Simulation summary

Q: What does r2SCAN with HSE06's shift give for amorphous Si78Al22 oxide (remark: a learned potential made the glass)?
A: The calculated Tauc-plot optical bandgap is 6.899 eV and the n (λ = 633 nm) is 1.499.

Task: estimate the r²SCAN result for glassy silicon strontium oxynitride (Si0.83Sr0.17O1.354N0.318) (remark: a learned potential made the glass).
Answer: per-atom formation energy -2.576 eV atom⁻¹